| compound | case | functional | remark | energy relative to the wurtzite-type (B4) structure [meV per formula unit] |
|---|---|---|---|---|
| rs-ZnO with 12.5% Sc and 6.25% charge-compensating vacancies on the cation sites | cell and ions relaxed to zero stress, single Zn39Sc6O48 SQS cell | r2SCAN+rVV10 | this method missed its lab check | 9.1 |
| zinc blende Al0.75Sc0.25N co-doped with 8.33% Zn and 8.33% Zr on the cation sites | cell and ions relaxed to zero stress, single Al28Sc12Zr4Zn4N48 SQS cell | r2SCAN+rVV10 | not checked against measurements | 103.4 |